First-principles data

B3LYP-D4/C-PCM with no outer waters gives [PdCl3(OH)]²⁻ dissolved in water (square-planar geometry, singlet state) a minimum bond length r_min(Pd–Cl) of 2.364 Å, a longest bonded Pd–Cl distance of 2.372 Å and a Pd–OOH distance of 2.024 Å.